## CdBeSe₂ (I-42d)
r2SCAN+D4 results
calculated band gap: 2.36 eV

## Al₂Ga₃TlAs₆ (P3m1)
DFT-r2SCAN results
remark: doubtful: the gap is so narrow that the bands may be inverted
m_e*: 0.04 m_e

## TiZr₄HfN₆ (P4mm)
PET-OMat-S (machine-learned potential) results
elastic stiffness coefficient c44: 104.8 GPa
Poisson's ratio ν_H in the Hill approximation: 0.269
aggregate compressional wave velocity V_P: 7.243 km s⁻¹
transverse wave speed c_T in a polycrystalline solid: 4.071 km s⁻¹
Θ_D (elastic): 593.8 K

## NaSrZnBi (F-43m)
SevenNet-0 (machine-learned potential) results
remark: without LO-TO splitting
top zone-centre optical mode: 116 cm⁻¹

## CaK₂GeO₄ (I-4)
BLYP+U results
remark: doubtful: it relaxed to a cell whose proportions differ from the given one's by over 8%
m_e*: 0.46 m_e

## AlAu₂Ag (P6₃/mmc)
HISS+SOC results
volume: 17.7 A^3/atom

## Hf2InAl (I-4m2)
mBEEF results
E_f: -0.29 eV per atom

## Ga3AlNSb2As (Pm)
SOGGA11 results
volume: 21.7 A^3/atom

## PdSr₃As₄ (Immm)
DFT-r2SCAN results
electronic density of states near the Fermi level (within about 0.2 eV): 0.235 states/eV per atom

## Hg₂CdMgTe₄ (P-42m)
DFT-PBEsol results
remark: doubtful: the gap is so narrow that the bands may be inverted
m_e*: 0.03 m_e

## Al5As4Sb (I-4m2)
DFT-PBEsol results
calculated band gap: 1.05 eV

## Co2PtNiAlSi (I212121), -1.5% biaxial strain in the (100) plane, other dimensions held
optB88-vdW results
electronic density of states near the Fermi level (within about 0.4 eV): 0.884 states/eV per atom

## In₂YKI₆ (R3)
DFT-PBEsol results
Θ_D (elastic): 73.21 K

## Ti₅ZrO₃ (P31m)
EV93 results
electronic density of states near the Fermi level (within about 0.4 eV): 0.400 states/eV per atom

## AlZn₂Y₄Li (R-3m)
PET-OMAD-S (machine-learned potential) results
lowest zone-center optical phonon frequency (negative if imaginary): 75.91 cm⁻¹

## Ga₂AgAu₂Lu (P-3m1)
AM05 results
volume: 17.9 A^3/atom